Within GGA-PBEsol, B4PN3 (space group P-43m) is found to have a harmonic average of the effective mass of holes over crystal directions of 0.417 m_0. Cd2ZnTe3 (space group I-4m2) was studied in PBE+D3 (remark: doubtful: it includes the strain energy of another functional's geometry), where its formation energy equals -0.3 eV atom⁻¹. Within vdW-DF, ZnMnCl4 (space group C2/m) is found to have a net magnetization of 0.8 μB/atom. The (11-20) facet of wurtzite HgS (4.2 Å film) was studied in rSCAN (remark: doubtful: it includes the strain energy of another functional's geometry), where its surface formation energy equals 0.2 J/m^2. Ga_Cd (site 2 of 3) in Zn3Cd3S4Se2 (space group P3m1) (1 in 9) was studied in LDA (remark: doubtful: it includes the strain energy of another functional's geometry), where its ΔE_sub equals 0.7 eV. The (0001) surface of alpha-quartz GeO2 (space group P3221) (9.4 Å film) was studied in GGA-PBEsol, where its electron affinity χ equals 4.9 eV. Fe_Mn in Heusler GaMnCo2 (space group Fm-3m) (1 in 8) was studied in r²SCAN, where its electronic DOS in a window of about ±0.4 eV centered on the Fermi energy equals 0.638 states/eV per atom, its degree of spin polarisation around E_F equals 6.14 %, its cell spin magnetic moment equals 36.58 μ_B and its max. atomic spin moment m_s equals 2.988 μ_B. A thin (010)-oriented layer of AlBa2As (about 8 Å thick (on the ordered crystal's own axes), with In for the outermost Al) was studied in LDA, where its work function equals 2.1 eV. An ultrathin sheet of AlCl3 was studied in HSE06@PBE, where its valence band maximum below the vacuum level equals 9.0 eV. Within GGA-PBEsol, the (001) facet of PdSeS (space group P21/c) (5.7 Å film) is found to have an average nearest-neighbour interatomic distance of 2.241 Å, a slab thickness between the outermost nuclei of 4.678 Å and a minimum distance between any two atoms of 2.034 Å. Cu2CoS4 (space group Imma) was studied in SevenNet-0 (machine-learned potential), where its K_0 equals 100 GPa. Va_Ti⁰ (site 2 of 2) in ordered Hf0.2Ti0.8N (space group C2/m) (30-atom cell, from the pure elements) was studied in PET-OMat-S (machine-learned potential), where its formation enthalpy equals 3.0 eV. Ge3Si2C (space group Imm2) was studied in PET-MAD-S 1.6 (machine-learned potential) (remark: without LO-TO splitting), where its maximum zone-center phonon frequency (no LO-TO splitting) equals 582 1/cm. Within GGA-PBEsol, CuCrOS (space group Pm) is found to have a unit-cell edge length a of 5.447 Å, a b of 3.182 Å and a cell length c of 5.801 Å. Within GGA-PBE, the (11-20) facet of NiFe (space group P-6m2) (7.6 Å film) is found to have a net magnetization of 1.7 μB/atom. Substitutional vanadium on the Nb site in NbTa2Si6 (space group C222) (1 in 4) was studied in GGA-PBE, where its electronic DOS in a window of about ±0.4 eV centered on the Fermi energy equals 0.327 states/eV per atom. NiCoGeSi (space group P21) was studied in GGA-PBE, where its formation energy equals -0.3 eV atom⁻¹. The (001) facet of α-Ga (9.0 Å film) was studied in rSCAN, where its work function equals 4.3 eV. Experiment gives Ga (Cmce) a work function of 4.32 eV (polycrystal, photoelectric effect). BiScO2Se (space group Cmcm) was studied in rev-vdW-DF2, where its calculated E_g equals 0.9 eV. Within optB86b-vdW, the (010) facet of NiFe3 (space group Cmmm) (7.8 Å film) is found to have an electronic DOS in a window of about ±0.2 eV centered on the Fermi energy of 1.006 states/eV per atom, a degree of spin polarisation around E_F of -35.74 % and a max. atomic spin moment m_s of 2.733 μ_B. H_i⁰ in NbTiSiGe (space group Cm) (32-atom cell) was studied in GGA-PBE, where its electronic DOS in a window of about ±0.4 eV centered on the Fermi energy equals 0.493 states/eV per atom. Within PBEsol+D3, the (0001) facet of low quartz (SiO2) (12.7 Å film) is found to have an electron affinity χ of 4.6 eV. Experimentally, SiO2 (amorphous) has an electron affinity of 0.9 eV (298 K). Within HSE06@PBE, the (010) facet of Te2GeO6 (space group P21/c) (6.9 Å film) is found to have a valence band maximum below the vacuum level of 7.4 eV. Within LDA, the (010) facet of MnCrAs2 (space group Pmc21) (6.1 Å film) is found to have a work function of 3.4 eV. Va_Ta⁰ (site 2 of 3) in Ta7ZrC8 (space group I4/mmm) (32-atom cell) was studied in GGA-PBEsol, where its electronic DOS in a window of about ±0.4 eV centered on the Fermi energy equals 0.277 states/eV per atom. The (110) facet of Ge2N2O (space group Cmc21) (14.8 Å film) was studied in GGA-PBEsol, where its valence band maximum below the vacuum level equals 6.6 eV. A sheet of BiSbS3 (space group R3m) (2 layers) was studied in PBE+D3(BJ) (remark: doubtful), where its valence band maximum below the vacuum level equals 5.8 eV. Within GGA-PBE, Ta substituting for Hf (site 2 of 2) in Hf2TiNbN4 (space group P2/m) (1 in 8) is found to have an electronic DOS in a window of about ±0.4 eV centered on the Fermi energy of 0.385 states/eV per atom. The (001) facet of orthorhombic CrB (7.3 Å film) was studied in GGA-PBE (remark: doubtful), where its work function equals 4.6 eV. As measured, CrB (Cmcm) has a work function of 3 eV (thermionic emission). Within GGA-PBE, ordered Cs0.5Rb0.5H (space group R-3m) is found to have a volume per atom of 30 Å³/atom. A neutral Ni vacancy in HfNiSi (space group I-4m2) (under -0.75% of biaxial strain in the (001) plane (on the ordered crystal's own axes), 24-atom cell, from the pure elements) was studied in MACE-MPA-0 (machine-learned potential), where its formation enthalpy equals 1.3 eV. Within rigid-ion Morse (force field), SnSiGe2O8 (space group P2) is found to have a volume per atom of 10 Å³/atom.